Simulation summary

A Ga atom (bonded to 4 O at 1.85 to 1.97 Å) in InGaZnO4 (amorphous, low density, 5.24 g/cm³) (defect-free, melt-quenched sample 1) was studied in r2SCAN with semicore states (remark: such values missed their lab check; a learned potential made the glass), where its quadrupole coupling C_Q of ⁷¹Ga equals -23.9 MHz.